Calculated properties

- monoclinic CdHg4ZnS6 (010) (space group Cm), t_film = 18.4 Å: HISS calculated direct gap E_g,dir 1.814 eV